Computed values

ordered PbSe₀.₂₅Te₀.₇₅ in P3m1 / WC (remark: doubtful: it includes the strain energy of another functional's geometry) / formation energy -0.24 eV per atom
ordered W₀.₅Mo₀.₅S₁.₅Se₀.₅ in P3m1, (0001) plane strained biaxially by +1.5% / DFT (PBEsol) / computed band gap 0.69 eV
TaW in Cmmm / DFT (PBEsol) / lowest optical phonon at the zone centre (negative if imaginary) 139.8 cm⁻¹
double perovskite Ba₂NbO₆Sc in Fm-3m / HSEsol / computed band gap 4.21 eV
Cl₈K₆Mn in Fm-3m / PET-OMat-S (machine-learned potential) / lowest optical phonon at the zone centre (negative if imaginary) 55.76 cm⁻¹
La₄O₁₂Ti₃ in R-3, (0001) plane strained biaxially by -1.5% / DFT (PBEsol) / mean electron effective mass 1.67 electron masses
SSeW, 2D sheet / WC / hole mass (harmonic mean over directions) 0.414 m_e
ordered Ga₀.₅Al₁.₅O₃ in Pm / DFT (PBE) / hole mass (harmonic mean over directions) 0.771 m_e